First-principles data

- wurtzite AlN with 16.7% Ga and 16.7% Gd on the cation sublattice, stress-free, one quasi-random Al32Ga8Gd8N48 cell: r2SCAN+rVV10 static permittivity perpendicular to c (at fixed strain) 9.78, static permittivity along c (at fixed strain) 11.58
- wurtzite AlN with 8.33% In and 8.33% Lu on the cation sublattice, stress-free, one quasi-random Al40In4Lu4N48 cell: LDA static permittivity perpendicular to c (at fixed strain) 8.83, static permittivity along c (at fixed strain) 10.55
- wurtzite ZnO with Ca on 8.33% of the cation sites, (0001) film at -1% biaxial strain, one quasi-random Zn44Ca4O48 cell: PBEsol (remark: not checked against measurements) static permittivity perpendicular to c (at fixed strain) 9.41, static permittivity along c (at fixed strain) 10.40
- wurtzite AlN with 8.33% Y on the cation sublattice, the Y atoms filling neighboring basal planes in turn, stress-free, Al44Y4N48 cell: HSE06 static permittivity perpendicular to c (at fixed strain) 8.48, static permittivity along c (at fixed strain) 9.75
- wurtzite AlN with Li on 4.17% of the cation sites and Si on 8.33% of the cation sites, stress-free, one quasi-random Al42Si4Li2N48 cell: r2SCAN+rVV10 static permittivity perpendicular to c (at fixed strain) 7.90, static permittivity along c (at fixed strain) 9.34
- wurtzite Al₀.₇₅Sc₀.₂₅N alloyed with Ga at 50% of the cation sites, stress-free, one quasi-random Ga24Sc12Al12N48 cell: r2SCAN+rVV10 static permittivity perpendicular to c (at fixed strain) 9.93, static permittivity along c (at fixed strain) 12.20
- wurtzite Al₀.₆₇Sc₀.₃₃N alloyed with Y at 16.7% of the cation sites, (0001) film at +2% biaxial strain, one quasi-random Al24Sc16Y8N48 cell: PBEsol (remark: not checked against measurements) static permittivity perpendicular to c (at fixed strain) 11.64, static permittivity along c (at fixed strain) 21.27
- wurtzite AlN with 16.7% Mg and 16.7% Zr on the cation sublattice, (0001) film at 0% biaxial strain, one quasi-random Al32Mg8Zr8N48 cell: PBEsol (remark: not checked against measurements) static permittivity perpendicular to c (at fixed strain) 10.05, static permittivity along c (at fixed strain) 13.75
- wurtzite GaN alloyed with Lu at 16.7% of the cation sites, (0001) film at +2% biaxial strain, one quasi-random Ga40Lu8N48 cell: r2SCAN (remark: not checked against measurements) static permittivity perpendicular to c (at fixed strain) 10.73, static permittivity along c (at fixed strain) 12.52
- wurtzite-type GaN containing Hf at 6.25% of cation sites and charge-balancing cation vacancies at 2.08% of cation sites, stress-free, one quasi-random Ga44Hf3N48 cell: r2SCAN (remark: not checked against measurements) static permittivity perpendicular to c (at fixed strain) 10.01, static permittivity along c (at fixed strain) 11.38
- wurtzite AlN with Lu on 16.7% of the cation sites, (0001) film at +1% biaxial strain, one quasi-random Al40Lu8N48 cell: r2SCAN+rVV10 (remark: not checked against measurements) static permittivity perpendicular to c (at fixed strain) 8.74, static permittivity along c (at fixed strain) 11.08
- wurtzite GaN with 4.17% Mg and 4.17% Ge on the cation sublattice, stress-free, one quasi-random Ga44Mg2Ge2N48 cell: r2SCAN+rVV10 (remark: not checked against measurements) static permittivity perpendicular to c (at fixed strain) 9.54, static permittivity along c (at fixed strain) 10.52